gas-phase dissociation nBu⁺ (rearranged) → C2H5⁺ + C2H4, parent molecule: butyl radical by ωB97M-V//ωB97X-D3(BJ) (remark: not checked against measurements) → dissociation energy D_0 1.99 eV
an extra Ru atom in organosilicate glass (SiCOH) with two methyl groups to three Si, Fermi level at mid-gap by r²SCAN+rVV10 on r²SCAN geometries (remark: not checked against measurements; the glass is a bond-switching model) → minimum-energy charge state q 0.00 e
the reaction ZnCl* → Zn* + Cl* on Ru(0001) by rev-vdW-DF2 (remark: this method missed its lab check; the top lies below the separated reactants or products) → activation energy (E$_a$) relative to the adsorbed reactant state -0.01 eV
wurtzite GaN (P6$_3$mc), Ni$_{Ga}$, charge -1, spin 1, about C1 symmetry, nucleus: Ni with 4 N at 2.01 to 2.03 Å, part of the defect and with the most spin by PBEsol on HSE06 geometries (remark: transition-metal guests' couplings missed their lab check; much of the isotropic part may be the PAW potential's error; the orbital term is left out, and may be large) → ⁶¹Ni isotropic hyperfine coupling constant a$_{iso}$ 36.9 MHz
He + Nb system (two neutral atoms in free space), different orbitals for different spins, lowest state found by scalar-relativistic r²SCAN → 2M_S at R = 2.2 Å 5
dissociation of BHBr$_2$ into BBr$_2$ and H in the gas phase by PBE0-D3(BJ)//ωB97X-D3(BJ) (remark: not checked against measurements) → D_0 4.22 eV
beta-Si$_3$N$_4$ (P6$_3$/m), H$_{i}$-V$_{N}$ associate, charge +1, spin 1/2, on the N site with 3 Si at a mean 1.73 Å, about Cs symmetry, nucleus: N with 3 Si at 1.70 to 1.73 Å, 4.67 Å from the atom with the most spin by HSE06 (remark: this charge is never the stable one) → nitrogen-14 hyperfine interaction tensor eigenvalue closest to zero 9.61 MHz, nitrogen-14 hyperfine interaction tensor eigenvalue with the middle absolute value 9.77 MHz, ¹⁴N HFC tensor principal value of greatest magnitude 15.2 MHz, core polarisation term of the ¹⁴N isotropic HFCC -1.57 MHz
amorphous multicomponent oxide with In, Ga and Zn cations in a mole ratio of 2:1:2, O atom (bonded to 2 In, 1 Ga and 1 Zn at 1.90 to 2.40 Å), melt-quench model no. 3, without defects by LAK on r²SCAN geometries (remark: such values missed their lab check; a learned potential made the glass) → ¹⁷O quadrupolar coupling constant C_Q 1.11 MHz
amorphous ternary oxide containing indium and zinc in a mole ratio of 1 to 1, O atom (bonded to 1 In and 3 Zn; 3.56 Å from the defect) at interstitial H (charge -1; as H on metal; nearest metals Zn at 1.6 Å, In at 1.9 Å, Zn at 2.4 Å, Zn at 2.7 Å and In at 2.8 Å) by r2SCAN (remark: not checked against measurements; a learned potential made the glass; usually not the lowest form at this charge; without the cell's charged background, about 0.2 eV higher per unit of positive charge; with the core hole its sign may differ) → initial-state chemical shift of the O 1s binding energy from its mean in the defect-free film 0.15 eV, ΔE$_B$(O 1s, initial state) with respect to the same site in the defect-free cell 0.29 eV
amorphous multicomponent oxide with In, Ga and Zn cations in a mole ratio of 2:3:1, O atom (bonded to 2 In and 1 Ga at 1.84 to 2.10 Å), melt-quench model no. 2, without defects by r²SCAN with semicore states (remark: such values missed their lab check; a learned potential made the glass) → ¹⁷O quadrupolar coupling constant C_Q 4.90 MHz
atomistic model 2 of SiO$_2$ on the (001) surface of silicon, O atom (bonded to 1 H at 0.98 Å and 2 Si at 1.77 to 1.78 Å; bonded to the added H; 4.8 Å into the amorphous SiO2 from the interface) at interstitial H (charge +1; 5.4 Å into the amorphous SiO2 from the interface) in a stack by PBEsol ΔSCF on HSE06 geometries (remark: atoms' shifts narrowly missed their lab check; one small model of the interface; a final state kept from drawing electrons into an empty level) → ΔBE(O 1s) vs. the interior mean of defect-free amorphous SiO$_2$ 3.78 eV, initial-state term of the O 1s XPS chemical shift, measured from the mean peak position within the amorphous SiO$_2$ layer of the model without the defect 3.61 eV, ΔBE(O 1s), final-state component, w.r.t. avg. BE inside defect-free a-SiO$_2$ 0.17 eV
AlN(0001), with NH2 on three in four of the top Al atoms and NH3 on the rest, after replacing 3.0 NH2 per nm² by Br, reaction NH2(surface) + HBr(g) → Br(surface) + NH3(g), 1.00 nm² cell by HSE06//r²SCAN+rVV10 (remark: not checked against measurements; a rebuilt layer, which a real surface needn't reach; the polar slab has an unscreened field) → cumulative average reaction energy up to this coverage, starting from zero -0.94 eV, avg. reaction energy, initial coverage 1.0 nm⁻², final coverage as stated -0.96 eV